DFT results

Ag₅In₃Sb₄ [Pmm2, #25], +1.6% (001) biaxial strain
functional: PBEsol
volume per atom: 23 A^3/atom